DFT results

Calculations on cleavage along a (100) plane doped with Hf at Cu sites in cubic Cu (Fm-3m, No. 225) (3.92 Hf atoms/nm² (1 per 4 primitive surface cells), charge-neutral supercell, cleaved between atomic layers 1.79 Å apart) with DFT-r2SCAN yield a cohesive stress at a rigid separation of 0.25 Å of 17.5 GPa, a cohesive stress at a rigid separation of 0.45 Å of 22.8 GPa, a cohesive stress at a rigid separation of 0.61 Å of 23.8 GPa, a cohesive stress at a rigid separation of 0.65 Å of 23.8 GPa, a cohesive stress at a rigid separation of 0.9 Å of 21.8 GPa and a cohesive stress at a rigid separation of 1.4 Å of 13.9 GPa.